Calculated properties

Task: estimate the transition-state theory on rev-vdW-DF2//r2SCAN+rVV10 (no better than guessing on published processes) result for the initial uptake of MoO2Cl2 after the inhibitor (dimethylamino)trimethylsilane (100 Pa; a full layer wherever it stays) on TiN(111), with a full layer of O in the places of the next N, and H on one O in three versus amorphous HfO2 with 6.7 OH per nm² (precursor at 10 Pa) (remark: this method missed its lab check on sticking probabilities; first steps on ideal surfaces, not a film's selectivity; one patch of a glass that a learned potential made; the limits are for a further step that takes 1 s or no time; this approach missed its lab check on selectivity; uptake on oxidised TiN is rough).
Answer: lower limit of log10 of the uptake rate on oxidised TiN over that on HfO2 at 250 °C 2.2 and upper bound on log10(rox-TiN/r_HfO2) at 250 °C 5.0